First-principles data

Q: What does optB88-vdW//r2SCAN+rVV10 give for the reaction AlH3(NMe3) → AlH2(NMe3)* + H* (AlH3(NMe3) = trihydrido(trimethylamine)aluminium) on bare (100) face of TiN (slab cell with a surface area of 1.16 nm²) (remark: r2SCAN+rVV10 missed its lab check on barriers; its electronic state is in doubt)?
A: The energy barrier with respect to the adsorbed state is 1.42 eV and the apparent barrier (transition state vs. separated reactants) is -0.52 eV.

Task: estimate the rev-vdW-DF2//r2SCAN+rVV10 result for the reaction Hf(NEtMe)4 → Hf(NEtMe)3* + NEtMe* (Hf(NEtMe)4 = tetrakis(ethylmethylamido)hafnium) on amorphous HfO2 with 6.7×10¹⁴ OH/cm² (slab cell with a surface area of 1.19 nm²) (remark: r2SCAN+rVV10 missed its lab check on barriers; crowded by its periodic images; includes a rearrangement of the surface; one patch of a glass that a learned potential made).
Answer: energy barrier with respect to the adsorbed state 1.41 eV